[r²SCAN] wurtzite zinc oxide, Ga_{Zn}–V_{Zn} pair, net spin 2 μB at charge +1 and 1 μB at charge 0 (remark: less sure for a partly filled level; one charge would lose its carrier to a band; such energies were too low in their lab check): photon energy of vertical emission on electron capture at charge +1, if radiative = 1.14 eV, E_abs for hole photoemission to the valence band from q = +1 (vertical) = 0.12 eV
[DFT-LDA] parallel bilayer of CdI2-type ZnCl2 on GaS in AbbA BcA stacking, sites lettered from the bottom, anions in capitals, strained to a common lattice (remark: not checked against measurements): vacuum-aligned VBM (upper-side vacuum) = -6.337 eV, vacuum-aligned CBM (top-side vacuum reference) = -3.900 eV
[HSE06 ΔSCF] non-crystalline HfO2 layer over a non-crystalline InGaZn4O7 underlayer, O atom (bonded to 2 Zn at 1.95 to 1.97 Å and 1 Hf at 2.06 Å; 3.1 Å from the defect's centre; 0.5 Å into the amorphous InGaZn4O7 from the interface) at an O vacancy (charge 0; 2.7 Å into the amorphous InGaZn4O7 from the interface) in a stack (remark: atoms' shifts narrowly missed their lab check; one small model of the interface): O 1s BE shift (reference: mean peak position inside the amorphous InGaZn4O7, defect absent) = -0.34 eV
[r²SCAN] 4H-silicon carbide, S at the C position neighboring vanadium at the Si position, 4H polytype, charge +3, on the C site with 4 Si at 1.89 Å and the Si site with 4 C at 1.88 to 1.89 Å, atom: C with 3 Si at 1.89 to 1.92 Å and 1 V at 1.90 Å, 1.9 Å from the defect: ground-state Bader charge of C = -2.27 e, defect-induced change in the Bader charge on carbon = 0.46 e
[HSE] zinc-blende gallium phosphide, Sn_{P}, charge +1, spin 1, about C3v symmetry, nucleus: Ga with 3 P at 2.35 Å and 1 Sn at 2.53 Å, 2.53 Å from the atom with the most spin (remark: the ground state is unsure; rough, as it's sensitive to the k-mesh; the isotropic part lacks core polarization): ⁶⁹Ga isotropic hyperfine coupling = -49.8 MHz, anisotropic part (A∥ − a_iso)/2 of the ⁶⁹Ga hyperfine interaction = -1.76 MHz
[r²SCAN] amorphous In-Zn oxide (In:Zn = 1:5), Zn atom (bonded to 5 O; 3.87 Å from the defect) at an O vacancy (charge 0; the missing O was bonded to 4 Zn; nearest metals Zn at 1.6 Å, Zn at 1.7 Å, Zn at 1.8 Å, Zn at 2.0 Å and Zn at 3.4 Å) (remark: such values missed their lab check; a learned potential made the glass): nuclear quadrupole coupling constant C_Q of ⁶⁷Zn = 11.6 MHz, η_Q = 0.62
[collision theory for hard spheres 5 Å across] the gas-phase insertion W(CH3)6 + SiH2 → W(SiH2CH3)(CH3)5 (remark: not checked against measurements; no saddle was found, and the real rate may be far lower; may be far slower at low pressure): upper bound on log10 k_HPL at 100 °C (k in cm³/molecule/s) = -9.4, upper bound on log10 k_HPL at 200 °C (k in cm³/molecule/s) = -9.3, upper bound on log10 k_HPL at 300 °C (k in cm³/molecule/s) = -9.3, upper bound on log10 k_HPL at 400 °C (k in cm³/molecule/s) = -9.2
[DD-PBE0 on HSE06 geometries] monoclinic gallium oxide, Fe_{Ga}–Sn_{Ga} pair, charge +1, spin 5/2, on the Ga site with 6 O at a mean 2.00 Å and the Ga site with 6 O at a mean 2.00 Å, about C1 symmetry, nucleus: Fe with 6 O at 1.93 to 2.18 Å, part of the defect and with the most spin (remark: transition-metal guests' couplings missed their lab check; the orbital term is left out, and may be large): A_iso(⁵⁷Fe) = -21.0 MHz, axial component T of the ⁵⁷Fe hyperfine tensor (A∥ = a_iso + 2T) = 0.10 MHz